r2SCAN meta-GGA run on CaLaIrRuSn2 (Pmm2) finished: ρ = 8.080 g/cm^3, average nearest-neighbor distance = 2.824 Å, mean separation ⟨d⟩ between ruthenium and its 4 closest neighbors = 2.697 Å, mean separation ⟨d⟩ between iridium and its 4 closest neighbors = 2.697 Å
r2SCAN meta-GGA run on CdAg2GeO4 (I-4) finished: ρ = 6.415 g/cm^3, average nearest-neighbor distance = 1.964 Å, lattice parameter a = 5.102 Å, lattice parameter c = 9.243 Å, average distance from the O site to its 4 nearest neighbors = 2.166 Å